Compound & Space group & Functional & Remark & Effective mass of electrons [mₑ] \\
\hline
KCuO & No. 63 & AM05 & doubtful & 2.00 \\